At the MACE-MPA-0 (machine-learned potential) level, PtCo5Rh2Ru2 (C2/m, No. 12) shows a shear modulus (Hill average) of 124.6 GPa, a Young's modulus (Hill average) of 317.5 GPa, a highest zone-centre vibration of the computed cell of 220.4 cm⁻¹, a Poisson's ratio (Hill average) of 0.274, a longitudinal speed of sound in a polycrystal of 5.903 km/s and a transverse speed of sound in a polycrystal of 3.292 km/s.